Calculated properties

Q: What does DFT-PBEsol give for the (11-20) face of Al2 In1 N4 Y1 in #156 (slab thickness = 8.5 Å)?
A: The VBM depth below vacuum is 4.43 eV.

Task: estimate the DFT-PBEsol result for a neutral Hf vacancy in rutile HfO2 in P42/mnm (24-atom cell).
Answer: net magnetic moment of the simulation cell (spin only) 3.995 Bohr magnetons and largest local magnetic moment (spin contribution) 0.615 Bohr magnetons

Q: What does MS2 give for a Ga_{Si} center in dinickel orthosilicate spinel (substitution level 1/4) (remark: doubtful: it includes the strain energy of another functional's geometry)?
A: The energy of substitution is 3.25 eV.

Q: What does DFT-PBEsol give for O8 Pb1 Sn3 in #65?
A: The cell parameter a is 6.815 Å, the cell length b is 6.835 Å, the cell parameter along the c axis is 6.531 Å, the density is 7.547 g cm⁻³, the mean NN distance is 2.078 Å and the minimum atomic pair distance r_min is 2.064 Å.

Q: What does DFT-PBE give for the (001) face of rock-salt scandium monoselenide (slab thickness = 10.9 Å)?
A: The D(E) averaged from about 0.2 eV below to about 0.2 eV above EF is 0.650 states/eV per atom.

Task: estimate the DFT-r2SCAN result for a neutral V_{Ir} center in rutile iridium(IV) oxide (calculated in a cell of 24 atoms).
Answer: D(E) averaged from about 0.4 eV below to about 0.4 eV above EF 0.522 states/eV per atom

Q: What does DFT (LDA) give for the (11-20) surface of BeGePAs in R3m (5.7 Å film)?
A: The theoretical bandgap energy is 0.00 eV.

Q: What does DFT-PBE give for In2GaAlSb2As2 in Cm?
A: The V/N is 29.8 Å3/atom.

Task: estimate the MACE-MPA-0+D3(BJ) (machine-learned potential) result for Zn substituting for Ga in β-GaSe in P63/mmc (1 in 16).
Answer: energy of substitution 0.55 eV

Task: estimate the PBEsol+U result for the (010) face of Ir2 O8 Ti1 W1 in #71 (slab thickness = 9.7 Å).
Answer: theoretical bandgap energy 0.00 eV

Task: estimate the RPBE result for a neutral Ga_{P} center in Al1 Ga1 P1 Sb1 in #160 (28-atom supercell, referenced to the pure elements) (remark: doubtful: it includes the strain energy of another functional's geometry).
Answer: formation energy E_f 1.78 eV

Task: estimate the HSE06@PBE result for LiF in Fm-3m.
Answer: theoretical bandgap energy 11.45 eV
As measured, it has a band gap of 13.6 eV (direct, at zone centre).

Task: estimate the DFT-PBEsol result for a neutral Se-on-Te antisite in Zn2SeTe in Cm (under -1.5% of biaxial strain in the (11-20) plane, 32-atom cell).
Answer: mean radial displacement of the defect's first coordination shell (positive outward) -0.135 Å and max. displacement of host atoms 0.141 Å

Task: estimate the DFT (LDA) result for the (110) face of galena (lead monosulfide) in #225 (slab thickness = 8.3 Å).
Answer: surface energy 0.45 J m-2

Q: What does revPBE give for a Sb_{S} center in a sheet of tungsten(IV) sulfide (WS2) (biaxially strained in plane by -2%, doped at 1 in 24) (remark: doubtful)?
A: The electron work function is 5.31 eV.

Q: What does PW91 give for the (11-20) face of Al1 B1 N2 in #156 (slab thickness = 8.6 Å)?
A: The VBM depth below vacuum is 5.17 eV.

Task: estimate the revPBE result for the (001) surface of Au3Cd2 in C2/m (9.5 Å film).
Answer: D(E) averaged from about 0.2 eV below to about 0.2 eV above EF 0.294 states/eV per atom

Task: estimate the PBE+D3(BJ) result for a neutral S vacancy (site 2 of 2) in Pt3Se4S2 in R3 (36-atom cell).
Answer: mean radial displacement of the defect's first coordination shell (positive outward) 0.002 Å and max. displacement of host atoms 0.082 Å

Task: estimate the MACE-MPA-0 (machine-learned potential) result for the (101) face of As2 Cs1 Fe2 in #139 (slab thickness = 10.8 Å).
Answer: surface energy 0.61 J m-2

Task: estimate the PBE+D3(BJ) result for vanadium incorporated on the molybdenum sublattice (site 3 of 3) in Mo3 S4 Se4 W1 in #8 (x_V = 8.33%) (remark: doubtful).
Answer: net magnetic moment of the simulation cell (spin only) 0.159 Bohr magnetons and largest local magnetic moment (spin contribution) 0.033 Bohr magnetons

Q: What does DFT-PBE give for the (100) surface of HfZrO4 in Pmmn (5.4 Å film)?
A: The surface energy is 1.65 J m-2.

Q: What does MEAM (force field) give for Fe1 Mn1 Ni2 in #47 (remark: not the ground state)?
A: The V/N is 11.6 Å3/atom.

Task: estimate the PET-MAD-S 1.6+D3(BJ) (machine-learned potential) result for Sc4InN5 in C2/m.
Answer: softest optical mode frequency at q = 0 (negative if unstable) 144.8 cm⁻¹

Q: What does DFT-PBE give for thortveitite-type cadmium pyrovanadate?
A: The arithmetic mean of the Voigt and Reuss shear moduli is 26.32 GPa, the aggregate Young's modulus Y (VRH) is 71.34 GPa, the Poisson's ratio (Voigt–Reuss–Hill average) is 0.355, the polycrystalline longitudinal sound velocity is 5.090 km s⁻¹, the shear sound speed (polycrystalline) is 2.412 km s⁻¹ and the Debye temperature ΘD from the average sound velocity is 330.3 K.

Q: What does DFT (LDA) give for a neutral Cu_{As} center in As1 Cu1 Eu1 in #194 (24-atom supercell, referenced to the pure elements)?
A: The formation energy E_f is 2.92 eV.

Task: estimate the PET-OMat-S (machine-learned potential) result for Sc3GaIn2N6 in Pm.
Answer: arithmetic mean of the Voigt and Reuss shear moduli 78.26 GPa, aggregate Young's modulus Y (VRH) 200.7 GPa, highest Γ-point phonon frequency of the simulation cell 609.2 cm⁻¹, Poisson's ratio (Voigt–Reuss–Hill average) 0.282, polycrystalline longitudinal sound velocity 6.513 km s⁻¹ and shear sound speed (polycrystalline) 3.588 km s⁻¹

Task: estimate the MACE-MPA-0+D3(BJ) (machine-learned potential) result for a Si_{N} center (next to 3 Al and 1 In) in ordered In0.5Al0.5N in #156 (substitution level 1/18).
Answer: energy of substitution 3.69 eV

Q: What does RPBE give for the (11-20) face of ordered ZnS0.5Se0.5 in #160 (slab thickness = 5.8 Å)?
A: The surface energy is 0.37 J m-2.

Q: What does DFT-PBE give for a (10-10)-oriented film of zinc monoxide (ZnO) (thickness t ≈ 11 Å)?
A: The VBM depth below vacuum is 5.81 eV.

Q: What does DFT-PBEsol give for the (11-20) surface of GeSi2C2Sn in P3m1 (7.0 Å film)?
A: The surface energy is 1.05 J m-2.

Q: What does DFT-PBE give for the (100) face of gallium(III) phosphate (GaPO4) in #82 (slab thickness = 7.4 Å)?
A: The CBM depth below vacuum is 5.26 eV.

Q: What does DFT-PBEsol give for C3 Si2 Sn1 in #36 (remark: doubtful)?
A: The electron effective mass m* is 0.33 mₑ.